Computed values

HISS run on monoclinic HfO2 in P21/c, Tc on Hf's site, net spin 0 μB at charge -3 and 1 μB at charge -4, in a metastable form at charge -3 (remark: one charge is never the lowest (negative U); a lower electronic state was found; such barriers missed their lab check, and real ones can be far lower) finished: classical electron trapping barrier from configuration-coordinate potential energy curves, defect charge -3 before capture = 0.18 eV, Marcus electron-capture barrier, q = -3 = 0.19 eV
DD-r²SCAN run on 4H-SiC in P63mc, Mo on Si's site, on the quasi-cubic site of Si, net spin 1 μB at charge +1 and 2 μB at charge 0 (remark: from an extrapolated curve; such barriers missed their lab check, and real ones can be far lower) finished: classical barrier for hole capture at charge state 0 (configuration-coordinate diagram) = 0.63 eV
r2SCAN run on beta-silicon nitride, N interstitial (Nᵢ), spin-polarized, total moment 1 μB at charge state -2 and 0 μB at charge state -3, not the lowest-energy structure but a metastable one at charge state -2 (remark: one charge is never the lowest (negative U); an unsure charge correction; such barriers missed their lab check, and real ones can be far lower) finished: classical electron trapping barrier from configuration-coordinate potential energy curves, defect charge -2 before capture = 1.77 eV
HISS run on c-silicon, Si vacancy adjacent to an interstitial Cl atom (V_Si–Clᵢ), total magnetic moment 1 μB for q = +2 and 0 μB for q = +1 (remark: may be a broken-symmetry spin state; such barriers missed their lab check, and real ones can be far lower) finished: classical barrier for hole capture at charge state +1 (configuration-coordinate diagram) = 0.31 eV, Marcus barrier for hole capture in charge state +1 = 0.02 eV
HSE06 run on alpha-quartz silica, C atom occupying an O lattice site adjacent to an interstitial H atom (C_O–Hᵢ), total magnetic moment 1 μB for q = 0 and 0 μB for q = -1 (remark: such barriers missed their lab check, and real ones can be far lower) finished: classical electron trapping barrier from configuration-coordinate potential energy curves, defect charge 0 before capture = 0.54 eV, Marcus electron-capture barrier, q = 0 = 0.47 eV
HSE06 run on hexagonal gallium nitride, Ga interstitial (Gaᵢ), total magnetic moment 1 μB for q = +2 and 0 μB for q = +1 (remark: one vibration describes it poorly; such barriers missed their lab check, and real ones can be far lower) finished: classical electron trapping barrier from configuration-coordinate potential energy curves, defect charge +2 before capture = 0.08 eV, Marcus electron-capture barrier, q = +2 = 0.01 eV, classical barrier for hole capture at charge state +1 (configuration-coordinate diagram) = 0.55 eV, Marcus barrier for hole capture in charge state +1 = 0.30 eV
DD-r²SCAN run on monoclinic gallium oxide, Ga vacancy (VGa), Ga site with 4 O ligands, mean bond length 1.84 Å, net spin moment 2 μB when the charge is -1 and 1 μB when it is -2, metastable geometry at charge -2 (remark: one charge is never the lowest (negative U); from an extrapolated curve; such barriers missed their lab check, and real ones can be far lower) finished: classical electron trapping barrier from configuration-coordinate potential energy curves, defect charge -1 before capture = 0.24 eV